Simulation summary

double perovskite Sr2ZnMoO6 [I4/m], holes
functional: HSE06 with spin–orbit coupling
Seebeck coefficient at 900 K and a carrier concentration of 1e+18 cm⁻³: 856 uV/K
Seebeck coefficient at 900 K and a carrier concentration of 1e+19 cm⁻³: 658 uV/K
Seebeck coefficient at 900 K and a carrier concentration of 1e+20 cm⁻³: 460 uV/K
Seebeck coefficient at 900 K and a carrier concentration of 1e+21 cm⁻³: 264 uV/K